DFT results

DFT (r2SCAN) predicts that MoGaGe (space group P3<sub>2</sub>12) has a mean Bader basin volume (Mo) of 15.7 Å³, a mean Bader basin volume (Ga) of 13.4 Å³ and a mean Bader basin volume (Ge) of 15.9 Å³.